Q: What does r2SCAN give for Sc2Bi (P4/nmm)?
A: The intensity reflection coefficient at 450 nm is 39 %, the intensity reflection coefficient at 550 nm is 36 %, the intensity reflection coefficient at 633 nm is 41 % and the intensity reflection coefficient at 650 nm is 44 %.